We ran DFT-HSE06 on the (010) TlInF3 surface [No. 12] (4.4-Å-thick slab) and found that its valence band maximum below the vacuum level is 7.16 eV.
When a slab model of the (11-20) surface of Ni2CuIn2 (≈8-Å-thick layer with the outermost In substituted by Sn, indices in the ordered crystal's lattice basis) is calculated with DFT-PBEsol, the average DOS within approximately ±0.2 eV of the Fermi level is 0.670 states/eV per atom.
When the (101) CuHfP2 surface [No. 129] (9.9-Å-thick slab) is calculated with r2SCAN+SOC, the average DOS within approximately ±0.2 eV of the Fermi level is 0.402 states/eV per atom.
We ran DFT-HSE06 on Ga3Al2P2Sb3 [No. 8] and found that its calculated widest band gap in the vicinity of the Fermi level is 1.177 eV and its calculated E_LUMO − E_HOMO is 1.177 eV.
When Cs2WOBrCl4 [No. 107] is calculated with PET-MAD-S 1.6 (machine-learned potential), the compression modulus is 11 GPa.
When the (010) BiIn3Se6 surface [No. 11] (6.2-Å-thick slab) is calculated with HSE12, the conduction band minimum below the vacuum level is 4.43 eV.
We ran DFT (LDA) on TiAl [No. 141] and found that its average DOS within approximately ±0.2 eV of the Fermi level is 0.622 states/eV per atom and its mean Fermi velocity ⟨vF⟩ is 2.668 10⁵ m/s.
We ran DFT-HSE06 on a Sc atom occupying a Pb lattice site (Sc(Pb)) in tetragonal perovskite PbTiO3 (1 out of 8) and found that its calculated widest band gap in the vicinity of the Fermi level is 2.451 eV, its calculated E_LUMO − E_HOMO is 0.694 eV, its total magnetic moment per cell is 1 μ_B and its maximum spin magnetic moment on a single atom is 0.333 μ_B.